Computed values

## Al2CTe in I-42d
PET-OMAD-S (machine-learned potential) results
G_Hill: 55.39 GPa
Hill Young's modulus EH: 138.9 GPa
elastic stiffness c11: 147.7 GPa
elastic stiffness c12: 52.99 GPa
elastic stiffness c13: 77.50 GPa
elastic stiffness c33: 135.2 GPa

## KAgF6 in R-3m, 1.5 GPa
SCAN+rVV10 results
volume: 13.4 Å³ per atom

## Rb2YScS4 in P-3m1, on the lattice of Cs2YScS4
TPSS results
theoretical Eg^dir: 2.658 eV

## AlB2N2P in I-4m2, +3% uniaxial strain along [110]
DFT-PBEsol results
elastic strain energy: 7.751 meV per atom
applied uniaxial stress (σ > 0 for tension): 9.186 GPa

## CdMgS2 in P4/mmm
PBEsol+SOC results
remark: doubtful: the gap is so narrow that the bands may be crossed or inverted
theoretical Eg^dir: 1.353 eV

## La2O in P4/mmm
DFT-PBEsol results
ρλ figure of merit for basal-plane transport: 8.426 10⁻¹⁶ Ω m²
ρ0 × λ (∥ c): 8.894 10⁻¹⁶ Ω m²

## Ca2Zn3CdGa2Al2 in C2
DFT (LDA) results
remark: doubtful: it includes the strain energy of another functional's geometry
formation enthalpy: -0.31 eV atom⁻¹

## Cs3K2LiSb2 in R-3m
r2SCAN+D4 results
volume: 41.5 Å³ per atom

## La4Ni2Zn2BC in I4/mmm
HSEsol+SOC results
volume: 21.2 Å³ per atom

## Ga7Sb5As2 in R3m, at 2 GPa
DFT (r2SCAN) results
dilatation ΔV/V: -3.204 %

## HfNiAg in I4mm
DFT-PBEsol results
directionally averaged resistivity–mean free path product: 14.87 10⁻¹⁶ Ω m²
ρλ figure of merit for basal-plane transport: 13.69 10⁻¹⁶ Ω m²
ρ0 × λ (∥ c): 17.99 10⁻¹⁶ Ω m²
ν_VRH: 0.330
aggregate compressional wave velocity VP: 4.365 km s⁻¹
shear sound speed (polycrystalline): 2.201 km s⁻¹

## CaCuNiP2 in I-4m2
rSCAN results
volume: 14.6 Å³ per atom

## KNa2BiBr6 in R3, under biaxial strain of +0.8% in the (0001) plane
MACE-MPA-0 (machine-learned potential) results
volume: 35.8 Å³ per atom

## Zr6NiGa2 in P-62m, 4 GPa
PET-MAD-S 1.6 (machine-learned potential) results
volume: 19.2 Å³ per atom

## TiRh2Pd in P4/mmm
DFT (r2SCAN) results
ab-plane electron-phonon resistivity at room temperature: 13.48 μΩ cm
e-ph resistivity at room temperature (I ∥ c): 14.29 μΩ cm
electron-phonon interaction constant lambda: 0.343
electronic mean free path at room temperature: 6.873 nm

## Mo2SSe2Te in R3m, -2.4% biaxial strain in the (0001) plane
r2SCAN+D3(BJ)-ATM results
volume: 20.4 Å³ per atom

## MoAs in P-6m2, ε_[0001] = -2%, uniaxial
DFT-PBEsol results
volume: 15.7 Å³ per atom

## PtAgCu2 in Cmmm
DFT-PBEsol results
bulk modulus B0: 184 GPa

## Al2AsSb in Pmn21
AK13 results
electron effective mass: 0.28 m_0

## HfTaNbC3 in P-3m1
DFT (LDA) results
density of electronic states g(E) within roughly 0.4 eV on either side of the Fermi level: 0.297 states/eV per atom

## Hg6SSe2Te3 in Pm
DFT-PBEsol results
formation enthalpy: -0.16 eV atom⁻¹

## Mg2Ga in P4/nmm
MACE-MPA-0 (machine-learned potential) results
remark: without LO-TO splitting
highest-frequency Γ mode without LO–TO splitting: 270 cm^-1

## Al2SnSe in I-42d, +1% biaxial strain in the (110) plane
DFT-PBEsol results
remark: without LO-TO splitting
highest-frequency Γ mode without LO–TO splitting: 333 cm^-1

## YV2Ge2 in I4/mmm
hybrid DFT (HSE06) results
lowest optical phonon frequency at Γ (imaginary shown as negative): 132.9 cm^-1